Calculated properties

Q: What does DD-r2SCAN give for a P-on-Si substitution ($\mathrm{P_{Si}}$) in β-Si$_3$N$_4$ (#176) (spin state with total moment 0 μB for defect charge -1 and 1 μB for defect charge -2) (remark: it has rearranged away from the named sites; one charge is never the lowest (negative U); from an extrapolated curve; such values missed their lab check)?
A: The Franck–Condon energy E$_{FC}$ in final charge state -2, from the ground-state geometry of initial charge state -1 is 1.79 eV and the S (q = -2, from the q = -1 geometry) is 44.

Q: What does harmonic transition-state theory on r2SCAN+rVV10//rev-vdW-DF2 give for the reaction Ti(N(CH3)2)2* + H* → Ti(N(CH3)2)* + HN(CH3)2* on Si-terminated C49-TiSi2(021) (axes a < c < b) (remark: the same calculation in rev-vdW-DF2 missed its lab check on barriers; the saddle is only one stage's, and another may be higher; DFT didn't follow the whole path)?
A: The log10 of the forward reaction rate per site in s⁻¹ at unit coverages and 200 °C is -2.3, the log10 of the forward reaction rate per site in s⁻¹ at unit coverages and 300 °C is 0.6, the log10 of the forward reaction rate per site in s⁻¹ at unit coverages and 400 °C is 2.7 and the lg(k$_{rev}$/s⁻¹) at 300 °C, site-normalised, unit coverages is 3.1.